Relaxed structures from a DFT study of an ordered alloy with Al on 1 of 8 Ga sites in GaN (P63mc); wurtzite structure, neutral Ga7AlN8 cell of symmetry P3m1, in tension along [0001]

They can include metastable forms, forms that only their symmetry keeps from distorting, and reference structures, such as a clean host or a free molecule. Many lattices were held, and may come from another functional.

The crystal with its guest (Ga7AlN8), relaxed in r2SCAN with its tensile strain held at 1% and its other strains free:
{"group": "P3m1", "cell": {"a": 6.34, "c": 5.22}, "sites": [["Al", "1b", "1/3", "2/3", 0], ["Ga", "1a", 0, 0, 0.4987], ["Ga", "3d", 0.002, 0.501, 0.4988], ["Ga", "3d", 0.334, 0.167, 0.9991], ["N", "1a", 0, 0, 0.1235], ["N", "1b", "1/3", "2/3", 0.6351], ["N", "3d", 0.0078, 0.5039, 0.1213], ["N", "3d", 0.3339, 0.1669, 0.6229]]}

The crystal with its guest (Ga7AlN8), relaxed in r2SCAN with its tensile strain held at 2.5% and its other strains free:
{"group": "P3m1", "cell": {"a": 6.325, "c": 5.298}, "sites": [["Al", "1a", 0, 0, 0.0008], ["Ga", "1c", "2/3", "1/3", 0.5023], ["Ga", "3d", 0.0006, 0.5003, 0.002], ["Ga", "3d", 0.1656, 0.3312, 0.5022], ["N", "1a", 0, 0, 0.3637], ["N", "1c", "2/3", "1/3", 0.8753], ["N", "3d", 0.0005, 0.5003, 0.3761], ["N", "3d", 0.1628, 0.3257, 0.8777]]}

The crystal with its guest (Ga7AlN8), relaxed in r2SCAN with its tensile strain held at 5% and its other strains free:
{"group": "P3m1", "cell": {"a": 6.302, "c": 5.427}, "sites": [["Al", "1b", "1/3", "2/3", 0.9979], ["Ga", "1a", 0, 0, 0.4959], ["Ga", "3d", 0.0019, 0.501, 0.4966], ["Ga", "3d", 0.3339, 0.1669, 0.9966], ["N", "1a", 0, 0, 0.126], ["N", "1b", "1/3", "2/3", 0.6378], ["N", "3d", 0.0077, 0.5038, 0.1237], ["N", "3d", 0.3336, 0.1668, 0.6252]]}

The crystal with its guest (Ga7AlN8), relaxed in r2SCAN with its tensile strain held at 7.5% and its other strains free:
{"group": "P3m1", "cell": {"a": 6.287, "c": 5.556}, "sites": [["Al", "1c", "2/3", "1/3", 0.9976], ["Ga", "1a", 0, 0, 0.4957], ["Ga", "3d", 0.1668, 0.3336, 0.9962], ["Ga", "3d", 0.5009, 0.0019, 0.4962], ["N", "1a", 0, 0, 0.1273], ["N", "1c", "2/3", "1/3", 0.6382], ["N", "3d", 0.1669, 0.3337, 0.6257], ["N", "3d", 0.5038, 0.0076, 0.1237]]}

The crystal with its guest (Ga7AlN8), relaxed in r2SCAN with its tensile strain held at 10% and its other strains free:
{"group": "P3m1", "cell": {"a": 6.275, "c": 5.685}, "sites": [["Al", "1c", "2/3", "1/3", 0.9979], ["Ga", "1b", "1/3", "2/3", 0.4953], ["Ga", "3d", 0.1665, 0.3329, 0.9965], ["Ga", "3d", 0.3351, 0.1676, 0.4969], ["N", "1b", "1/3", "2/3", 0.1267], ["N", "1c", "2/3", "1/3", 0.6381], ["N", "3d", 0.1666, 0.3332, 0.6254], ["N", "3d", 0.3409, 0.1705, 0.1232]]}

The crystal with its guest (Ga7AlN8), relaxed in r2SCAN with its tensile strain held at 12.5% and its other strains free:
{"group": "P3m1", "cell": {"a": 6.271, "c": 5.814}, "sites": [["Al", "1a", 0, 0, 0.0016], ["Ga", "1c", "2/3", "1/3", 0.5035], ["Ga", "3d", 0.0004, 0.5002, 0.0012], ["Ga", "3d", 0.1658, 0.3316, 0.5007], ["N", "1a", 0, 0, 0.3636], ["N", "1c", "2/3", "1/3", 0.8747], ["N", "3d", 0.1628, 0.3256, 0.8791], ["N", "3d", 0.5, 0.0001, 0.3765]]}

The crystal with its guest (Ga7AlN8), relaxed in r2SCAN with its tensile strain held at 15% and its other strains free:
{"group": "P3m1", "cell": {"a": 6.278, "c": 5.944}, "sites": [["Al", "1a", 0, 0, 0.0005], ["Ga", "1c", "2/3", "1/3", 0.5008], ["Ga", "3d", 0.0006, 0.5003, 0.9956], ["Ga", "3d", 0.1659, 0.3318, 0.495], ["N", "1a", 0, 0, 0.3663], ["N", "1c", "2/3", "1/3", 0.8778], ["N", "3d", 0.1626, 0.3252, 0.885], ["N", "3d", 0.5003, 0.0006, 0.3813]]}

The crystal with its guest (Ga7AlN8), relaxed in r2SCAN with its tensile strain held at 17.5% and its other strains free:
{"group": "P3m1", "cell": {"a": 6.308, "c": 6.073}, "sites": [["Al", "1b", "1/3", "2/3", 0.9876], ["Ga", "1a", 0, 0, 0.4896], ["Ga", "3d", 0.0007, 0.5003, 0.5257], ["Ga", "3d", 0.3347, 0.1673, 0.0234], ["N", "1a", 0, 0, 0.1258], ["N", "1b", "1/3", "2/3", 0.6389], ["N", "3d", 0.0111, 0.5056, 0.0961], ["N", "3d", 0.3289, 0.1644, 0.6022]]}

The crystal with its guest (Ga7AlN8), relaxed in r2SCAN with its tensile strain held at 13.45% and its other strains free:
{"group": "P3m1", "cell": {"a": 6.272, "c": 5.863}, "sites": [["Al", "1b", "1/3", "2/3", 0.9983], ["Ga", "1a", 0, 0, 0.4976], ["Ga", "3d", 0.0016, 0.5008, 0.5011], ["Ga", "3d", 0.3337, 0.1669, 0.0005], ["N", "1a", 0, 0, 0.1245], ["N", "1b", "1/3", "2/3", 0.6365], ["N", "3d", 0.0079, 0.5039, 0.1188], ["N", "3d", 0.333, 0.1665, 0.6219]]}

The crystal with its guest (Ga7AlN8), relaxed in PBEsol with its tensile strain held at 1% and its other strains free:
{"group": "P3m1", "cell": {"a": 6.34, "c": 5.22}, "sites": [["Al", "1c", "2/3", "1/3", 0.9997], ["Ga", "1a", 0, 0, 0.4989], ["Ga", "3d", 0.1669, 0.3339, 0.9992], ["Ga", "3d", 0.5008, 0.0016, 0.4987], ["N", "1a", 0, 0, 0.1238], ["N", "1c", "2/3", "1/3", 0.6338], ["N", "3d", 0.1669, 0.3338, 0.6231], ["N", "3d", 0.5035, 0.007, 0.1216]]}

The crystal with its guest (Ga7AlN8), relaxed in PBEsol with its tensile strain held at 2.5% and its other strains free:
{"group": "P3m1", "cell": {"a": 6.323, "c": 5.298}, "sites": [["Al", "1b", "1/3", "2/3", 0.0012], ["Ga", "1a", 0, 0, 0.5024], ["Ga", "3d", 0.0017, 0.5008, 0.5025], ["Ga", "3d", 0.3339, 0.1669, 0.0021], ["N", "1a", 0, 0, 0.875], ["N", "1b", "1/3", "2/3", 0.3649], ["N", "3d", 0.007, 0.5035, 0.8772], ["N", "3d", 0.3338, 0.1669, 0.3757]]}

The crystal with its guest (Ga7AlN8), relaxed in PBEsol with its tensile strain held at 5% and its other strains free:
{"group": "P3m1", "cell": {"a": 6.299, "c": 5.427}, "sites": [["Al", "1a", 0, 0, 0.0023], ["Ga", "1c", "2/3", "1/3", 0.5039], ["Ga", "3d", 0.0005, 0.5002, 0.0037], ["Ga", "3d", 0.1658, 0.3315, 0.5037], ["N", "1a", 0, 0, 0.3633], ["N", "1c", "2/3", "1/3", 0.8735], ["N", "3d", 0.0004, 0.5002, 0.3745], ["N", "3d", 0.1632, 0.3264, 0.8758]]}

The crystal with its guest (Ga7AlN8), relaxed in PBEsol with its tensile strain held at 7.5% and its other strains free:
{"group": "P3m1", "cell": {"a": 6.283, "c": 5.556}, "sites": [["Al", "1b", "1/3", "2/3", 0.003], ["Ga", "1a", 0, 0, 0.505], ["Ga", "3d", 0.0017, 0.5008, 0.5043], ["Ga", "3d", 0.3338, 0.1669, 0.0041], ["N", "1a", 0, 0, 0.8729], ["N", "1b", "1/3", "2/3", 0.3627], ["N", "3d", 0.007, 0.5035, 0.8754], ["N", "3d", 0.3336, 0.1668, 0.3737]]}

The crystal with its guest (Ga7AlN8), relaxed in PBEsol with its tensile strain held at 10% and its other strains free:
{"group": "P3m1", "cell": {"a": 6.272, "c": 5.685}, "sites": [["Al", "1a", 0, 0, 0.0029], ["Ga", "1b", "1/3", "2/3", 0.5051], ["Ga", "3d", 0.3317, 0.1658, 0.5037], ["Ga", "3d", 0.5002, 0.0004, 0.0038], ["N", "1a", 0, 0, 0.3628], ["N", "1b", "1/3", "2/3", 0.873], ["N", "3d", 0.3264, 0.1632, 0.8758], ["N", "3d", 0.5, 0.0001, 0.374]]}

The crystal with its guest (Ga7AlN8), relaxed in PBEsol with its tensile strain held at 12.5% and its other strains free:
{"group": "P3m1", "cell": {"a": 6.266, "c": 5.815}, "sites": [["Al", "1b", "1/3", "2/3", 0.9977], ["Ga", "1a", 0, 0, 0.4961], ["Ga", "3d", 0.0016, 0.5008, 0.4981], ["Ga", "3d", 0.3338, 0.1669, 0.9979], ["N", "1a", 0, 0, 0.1262], ["N", "1b", "1/3", "2/3", 0.636], ["N", "3d", 0.0071, 0.5036, 0.1222], ["N", "3d", 0.3333, 0.1666, 0.6245]]}

The crystal with its guest (Ga7AlN8), relaxed in PBEsol with its tensile strain held at 17.5% and its other strains free:
{"group": "P3m1", "cell": {"a": 6.297, "c": 6.073}, "sites": [["Al", "1b", "1/3", "2/3", 0.9894], ["Ga", "1a", 0, 0, 0.4936], ["Ga", "3d", 0.0011, 0.5006, 0.5183], ["Ga", "3d", 0.3341, 0.167, 0.018], ["N", "1a", 0, 0, 0.1253], ["N", "1b", "1/3", "2/3", 0.6374], ["N", "3d", 0.0101, 0.505, 0.1024], ["N", "3d", 0.3301, 0.165, 0.6073]]}

The crystal with its guest (Ga7AlN8), relaxed in PBEsol with its tensile strain held at 16.25% and its other strains free:
{"group": "P3m1", "cell": {"a": 6.28, "c": 6.008}, "sites": [["Al", "1b", "1/3", "2/3", 0.9992], ["Ga", "1a", 0, 0, 0.5008], ["Ga", "3d", 0.0014, 0.5007, 0.5065], ["Ga", "3d", 0.3336, 0.1668, 0.0067], ["N", "1a", 0, 0, 0.1222], ["N", "1b", "1/3", "2/3", 0.6318], ["N", "3d", 0.0077, 0.5038, 0.1132], ["N", "3d", 0.3328, 0.1664, 0.617]]}

The crystal with its guest (Ga7AlN8), relaxed in PBEsol with its tensile strain held at 15.62% and its other strains free:
{"group": "P3m1", "cell": {"a": 6.275, "c": 5.976}, "sites": [["Al", "1b", "1/3", "2/3", 0.999], ["Ga", "1a", 0, 0, 0.4989], ["Ga", "3d", 0.0013, 0.5007, 0.5048], ["Ga", "3d", 0.3341, 0.167, 0.0044], ["N", "1a", 0, 0, 0.1219], ["N", "1b", "1/3", "2/3", 0.6323], ["N", "3d", 0.0077, 0.5038, 0.116], ["N", "3d", 0.3326, 0.1663, 0.6189]]}

The crystal with its guest (Ga7AlN8), relaxed in PBEsol with its tensile strain held at 14.55% and its other strains free:
{"group": "P3m1", "cell": {"a": 6.271, "c": 5.921}, "sites": [["Al", "1c", "2/3", "1/3", 0.9985], ["Ga", "1a", 0, 0, 0.4976], ["Ga", "3d", 0.167, 0.334, 0.0017], ["Ga", "3d", 0.5007, 0.0014, 0.5021], ["N", "1a", 0, 0, 0.1234], ["N", "1c", "2/3", "1/3", 0.6337], ["N", "3d", 0.1664, 0.3328, 0.6211], ["N", "3d", 0.5037, 0.0074, 0.1186]]}

The crystal with its guest (Ga7AlN8), relaxed in PBEsol with its tensile strain held at 15% and its other strains free:
{"group": "P3m1", "cell": {"a": 6.273, "c": 5.944}, "sites": [["Al", "1b", "1/3", "2/3", 0.0023], ["Ga", "1a", 0, 0, 0.5018], ["Ga", "3d", 0.0013, 0.5007, 0.4966], ["Ga", "3d", 0.3338, 0.1669, 0.9969], ["N", "1a", 0, 0, 0.8767], ["N", "1b", "1/3", "2/3", 0.3655], ["N", "3d", 0.0076, 0.5038, 0.8831], ["N", "3d", 0.3327, 0.1664, 0.3799]]}

The crystal with its guest (Ga7AlN8), relaxed in PBEsol with its tensile strain held at 14% and its other strains free:
{"group": "P3m1", "cell": {"a": 6.269, "c": 5.892}, "sites": [["Al", "1b", "1/3", "2/3", 0.9979], ["Ga", "1a", 0, 0, 0.4972], ["Ga", "3d", 0.0015, 0.5007, 0.5008], ["Ga", "3d", 0.3338, 0.1669, 0.0006], ["N", "1a", 0, 0, 0.1245], ["N", "1b", "1/3", "2/3", 0.635], ["N", "3d", 0.0073, 0.5037, 0.1195], ["N", "3d", 0.333, 0.1665, 0.6222]]}

The crystal (GaN), relaxed in PBEsol with its tensile strain held at 14.43% and its other strains free:
{"group": "P6_3mc", "cell": {"a": 3.146, "c": 5.939}, "sites": [["Ga", "2b", "1/3", "2/3", 0.9991], ["N", "2b", "1/3", "2/3", 0.3779]]}

The crystal with its guest (Ga7AlN8), relaxed in RPBE with its tensile strain held at 1% and its other strains free:
{"group": "P3m1", "cell": {"a": 6.453, "c": 5.311}, "sites": [["Al", "1c", "2/3", "1/3", 0.9999], ["Ga", "1a", 0, 0, 0.499], ["Ga", "3d", 0.1669, 0.3338, 0.9993], ["Ga", "3d", 0.501, 0.002, 0.499], ["N", "1a", 0, 0, 0.1235], ["N", "1c", "2/3", "1/3", 0.6357], ["N", "3d", 0.1669, 0.3339, 0.6227], ["N", "3d", 0.5043, 0.0085, 0.1209]]}

The crystal with its guest (Ga7AlN8), relaxed in RPBE with its tensile strain held at 2.5% and its other strains free:
{"group": "P3m1", "cell": {"a": 6.438, "c": 5.39}, "sites": [["Al", "1b", "1/3", "2/3", 0.0009], ["Ga", "1a", 0, 0, 0.5021], ["Ga", "3d", 0.002, 0.501, 0.5019], ["Ga", "3d", 0.3338, 0.1669, 0.0017], ["N", "1a", 0, 0, 0.8755], ["N", "1b", "1/3", "2/3", 0.3632], ["N", "3d", 0.0085, 0.5043, 0.8782], ["N", "3d", 0.3338, 0.1669, 0.3763]]}

The crystal with its guest (Ga7AlN8), relaxed in RPBE with its tensile strain held at 5% and its other strains free:
{"group": "P3m1", "cell": {"a": 6.417, "c": 5.521}, "sites": [["Al", "1a", 0, 0, 0.0016], ["Ga", "1c", "2/3", "1/3", 0.5035], ["Ga", "3d", 0.0004, 0.5002, 0.0029], ["Ga", "3d", 0.1656, 0.3313, 0.5027], ["N", "1a", 0, 0, 0.3618], ["N", "1c", "2/3", "1/3", 0.8744], ["N", "3d", 0.0004, 0.5002, 0.3754], ["N", "3d", 0.1625, 0.3249, 0.8772]]}

The crystal with its guest (Ga7AlN8), relaxed in RPBE with its tensile strain held at 7.5% and its other strains free:
{"group": "P3m1", "cell": {"a": 6.404, "c": 5.653}, "sites": [["Al", "1c", "2/3", "1/3", 0.9974], ["Ga", "1b", "1/3", "2/3", 0.4964], ["Ga", "3d", 0.1665, 0.333, 0.9975], ["Ga", "3d", 0.3351, 0.1675, 0.4975], ["N", "1b", "1/3", "2/3", 0.126], ["N", "1c", "2/3", "1/3", 0.6376], ["N", "3d", 0.1666, 0.3332, 0.6249], ["N", "3d", 0.342, 0.171, 0.1223]]}

The crystal with its guest (Ga7AlN8), relaxed in RPBE with its tensile strain held at 10% and its other strains free:
{"group": "P3m1", "cell": {"a": 6.396, "c": 5.784}, "sites": [["Al", "1b", "1/3", "2/3", 0.9982], ["Ga", "1a", 0, 0, 0.4966], ["Ga", "3d", 0.0019, 0.5009, 0.4987], ["Ga", "3d", 0.3337, 0.1669, 0.9983], ["N", "1a", 0, 0, 0.1255], ["N", "1b", "1/3", "2/3", 0.6379], ["N", "3d", 0.0086, 0.5043, 0.1211], ["N", "3d", 0.3334, 0.1667, 0.6238]]}

The crystal with its guest (Ga7AlN8), relaxed in RPBE with its tensile strain held at 15% and its other strains free:
{"group": "P3m1", "cell": {"a": 6.405, "c": 6.047}, "sites": [["Al", "1c", "2/3", "1/3", 0.9973], ["Ga", "1a", 0, 0, 0.4989], ["Ga", "3d", 0.1671, 0.3342, 0.0104], ["Ga", "3d", 0.5006, 0.0013, 0.512], ["N", "1a", 0, 0, 0.1209], ["N", "1c", "2/3", "1/3", 0.6344], ["N", "3d", 0.1659, 0.3318, 0.6133], ["N", "3d", 0.5049, 0.0097, 0.1084]]}

The crystal with its guest (Ga7AlN8), relaxed in RPBE with its tensile strain held at 13.75% and its other strains free:
{"group": "P3m1", "cell": {"a": 6.397, "c": 5.982}, "sites": [["Al", "1b", "1/3", "2/3", 0.9996], ["Ga", "1a", 0, 0, 0.4997], ["Ga", "3d", 0.0016, 0.5008, 0.5052], ["Ga", "3d", 0.3338, 0.1669, 0.0044], ["N", "1a", 0, 0, 0.1221], ["N", "1b", "1/3", "2/3", 0.6346], ["N", "3d", 0.0089, 0.5045, 0.1144], ["N", "3d", 0.3328, 0.1664, 0.6186]]}

The crystal with its guest (Ga7AlN8), relaxed in RPBE with its tensile strain held at 12.5% and its other strains free:
{"group": "P3m1", "cell": {"a": 6.395, "c": 5.916}, "sites": [["Al", "1b", "1/3", "2/3", 0.9983], ["Ga", "1a", 0, 0, 0.498], ["Ga", "3d", 0.0017, 0.5008, 0.503], ["Ga", "3d", 0.3338, 0.1669, 0.0021], ["N", "1a", 0, 0, 0.1235], ["N", "1b", "1/3", "2/3", 0.6366], ["N", "3d", 0.0089, 0.5044, 0.117], ["N", "3d", 0.3329, 0.1664, 0.6205]]}
